crystal & case & functional & remark & result \\
\hline
amorphous In-Ga oxide (In:Ga = 1:1) & O atom (neighbours In at 2.04 Å (which has 6 O), In at 2.14 Å (5 O), In at 2.15 Å (7 O); 3.4 Å from the defect) at an O vacancy (charge 0; the missing O was bonded to 1 In and 2 Ga; nearest metals Ga at 1.4 Å, Ga at 1.6 Å, In at 2.6 Å, In at 3.8 Å and In at 3.9 Å), 1 eV broadening, energy scale calibrated to ZnO's measured peak & LAK with a full core hole on r2SCAN geometries & not checked against measurements; a learned potential made the glass & peak cross-section of the O K-edge absorption (1st of 5 peaks) 1.21 Mb; peak cross-section of the O K-edge absorption (2nd of 5 peaks) 0.66 Mb; peak cross-section of the O K-edge absorption (3rd of 5 peaks) 0.72 Mb; peak cross-section of the O K-edge absorption (4th of 5 peaks) 0.46 Mb; peak cross-section of the O K-edge absorption (5th of 5 peaks) 0.36 Mb \\
low-density amorphous InGaZnO$_4$ (4.75 g/cm³) & O atom (neighbours Ga at 1.84 Å (which has 4 O), Ga at 1.84 Å (4 O), In at 2.18 Å (5 O)), defect-free, quenched sample 2, 1 eV broadening, energy scale calibrated to ZnO's measured peak & LAK with a full core hole on r2SCAN geometries & not checked against measurements; a learned potential made the glass & peak cross-section of the O K-edge absorption (the only peak) 0.98 Mb \\
a-In–Ga–Zn–O with cation ratio In:Ga:Zn = 1:3:2 & O atom (neighbours Zn at 1.93 Å (which has 5 O), In at 2.10 Å (6 O), In at 2.12 Å (6 O)), defect-free, quenched sample 3, 1 eV broadening, energy scale calibrated to ZnO's measured peak & LAK with a full core hole on r2SCAN geometries & not checked against measurements; a learned potential made the glass & peak cross-section of the O K-edge absorption (1st of 4 peaks) 0.73 Mb; peak cross-section of the O K-edge absorption (2nd of 4 peaks) 0.93 Mb; peak cross-section of the O K-edge absorption (3rd of 4 peaks) 0.59 Mb; peak cross-section of the O K-edge absorption (4th of 4 peaks) 0.44 Mb \\
a-In–Ga–Zn–O with cation ratio In:Ga:Zn = 2:1:2 & O atom (neighbours Ga at 1.82 Å (which has 4 O), Zn at 1.99 Å (4 O), In at 2.06 Å (5 O)), defect-free, quenched sample 1, 1 eV broadening, energy scale calibrated to ZnO's measured peak & r2SCAN with a full core hole & not checked against measurements; a learned potential made the glass & peak cross-section of the O K-edge absorption (1st of 2 peaks) 1.07 Mb; peak cross-section of the O K-edge absorption (2nd of 2 peaks) 0.99 Mb \\
a-In–Ga–Zn–O with cation ratio In:Ga:Zn = 10:1:1 & O atom (neighbours Ga at 1.85 Å (which has 4 O), In at 2.10 Å (6 O), In at 2.18 Å (6 O)), defect-free, quenched sample 2, 1 eV broadening, energy scale calibrated to ZnO's measured peak & r2SCAN with half a core hole & not checked against measurements; a learned potential made the glass & peak cross-section of the O K-edge absorption (1st of 3 peaks) 0.91 Mb; peak cross-section of the O K-edge absorption (2nd of 3 peaks) 1.10 Mb; peak cross-section of the O K-edge absorption (3rd of 3 peaks) 0.72 Mb \\
amorphous In-Ga-Zn oxide (In:Ga:Zn = 3:1:2) & O atom (neighbours Zn at 1.98 Å (which has 4 O), In at 2.14 Å (6 O), In at 2.23 Å (6 O), In at 2.24 Å (6 O)), defect-free, quenched sample 2, 1 eV broadening, energy scale calibrated to ZnO's measured peak & LAK with a full core hole on r2SCAN geometries & not checked against measurements; a learned potential made the glass & peak cross-section of the O K-edge absorption (1st of 4 peaks) 1.02 Mb; peak cross-section of the O K-edge absorption (2nd of 4 peaks) 0.72 Mb; peak cross-section of the O K-edge absorption (3rd of 4 peaks) 0.62 Mb; peak cross-section of the O K-edge absorption (4th of 4 peaks) 0.36 Mb \\
a-In–Ga–Zn–O with cation ratio In:Ga:Zn = 1:1:4 & O atom (neighbours Ga at 1.86 Å (which has 4 O), Zn at 1.94 Å (4 O), In at 2.21 Å (5 O); 2.61 Å from the defect) at an O vacancy (charge +2; the missing O was bonded to 2 In and 2 Zn; nearest metals Zn at 2.4 Å, In at 2.4 Å, In at 2.4 Å, Zn at 2.9 Å and Zn at 3.4 Å), 1 eV broadening, energy scale calibrated to ZnO's measured peak & LAK with a full core hole on r2SCAN geometries & not checked against measurements; a learned potential made the glass & peak cross-section of the O K-edge absorption (1st of 2 peaks) 1.03 Mb; peak cross-section of the O K-edge absorption (2nd of 2 peaks) 0.38 Mb \\
a-In–Ga–Zn–O with cation ratio In:Ga:Zn = 4:2:3 & O atom (neighbours Ga at 1.84 Å (which has 4 O), Ga at 1.84 Å (4 O), In at 2.20 Å (6 O)), defect-free, quenched sample 3, 1 eV broadening, energy scale calibrated to ZnO's measured peak & r2SCAN with half a core hole & not checked against measurements; a learned potential made the glass & peak cross-section of the O K-edge absorption (1st of 3 peaks) 1.18 Mb; peak cross-section of the O K-edge absorption (2nd of 3 peaks) 1.28 Mb; peak cross-section of the O K-edge absorption (3rd of 3 peaks) 0.41 Mb \\
amorphous indium zinc oxide with an atomic In:Zn ratio of 1:1 & O atom (neighbours Zn at 2.06 Å (which has 4 O), Zn at 2.07 Å (5 O), In at 2.07 Å (5 O), In at 2.19 Å (5 O); 2.52 Å from the defect) at an O vacancy (charge +2; the missing O was bonded to 3 In and 1 Zn; nearest metals Zn at 2.1 Å, In at 2.4 Å, In at 2.6 Å, In at 2.7 Å and Zn at 2.8 Å), 1 eV broadening, energy scale calibrated to ZnO's measured peak & r2SCAN with a full core hole & not checked against measurements; a learned potential made the glass & peak cross-section of the O K-edge absorption (1st of 4 peaks) 1.06 Mb; peak cross-section of the O K-edge absorption (2nd of 4 peaks) 0.72 Mb; peak cross-section of the O K-edge absorption (3rd of 4 peaks) 0.43 Mb; peak cross-section of the O K-edge absorption (4th of 4 peaks) 0.43 Mb \\
a-In–Ga–Zn–O with cation ratio In:Ga:Zn = 3:1:1 & O atom (neighbours Ga at 1.83 Å (which has 4 O), Ga at 2.06 Å (5 O), In at 2.07 Å (5 O)), defect-free, quenched sample 3, 1 eV broadening, energy scale calibrated to ZnO's measured peak & r2SCAN with half a core hole & not checked against measurements; a learned potential made the glass & peak cross-section of the O K-edge absorption (1st of 3 peaks) 0.81 Mb; peak cross-section of the O K-edge absorption (2nd of 3 peaks) 1.11 Mb; peak cross-section of the O K-edge absorption (3rd of 3 peaks) 0.48 Mb \\
a-In–Ga–Zn–O with cation ratio In:Ga:Zn = 5:1:3 & O atom (neighbours Zn at 1.98 Å (which has 4 O), In at 2.12 Å (5 O), In at 2.17 Å (5 O), In at 2.26 Å (6 O)), defect-free, quenched sample 4, 1 eV broadening, energy scale calibrated to ZnO's measured peak & LAK with a full core hole on r2SCAN geometries & not checked against measurements; a learned potential made the glass & peak cross-section of the O K-edge absorption (1st of 2 peaks) 1.12 Mb; peak cross-section of the O K-edge absorption (2nd of 2 peaks) 0.63 Mb \\
amorphous Ga2O3 & O atom (neighbours Ga at 1.85 Å (which has 4 O), Ga at 1.89 Å (4 O), Ga at 2.05 Å (5 O); 3.57 Å from the defect) at an O vacancy (charge 0; the missing O was bonded to 2 Ga; nearest metals Ga at 1.3 Å, Ga at 1.6 Å, Ga at 3.0 Å, Ga at 3.5 Å and Ga at 3.7 Å), 1 eV broadening, energy scale calibrated to ZnO's measured peak & r2SCAN with a full core hole & not checked against measurements; a learned potential made the glass; includes a lasting rearrangement of the glass & peak cross-section of the O K-edge absorption (1st of 4 peaks) 1.20 Mb; peak cross-section of the O K-edge absorption (2nd of 4 peaks) 0.87 Mb; peak cross-section of the O K-edge absorption (3rd of 4 peaks) 0.92 Mb; peak cross-section of the O K-edge absorption (4th of 4 peaks) 0.34 Mb \\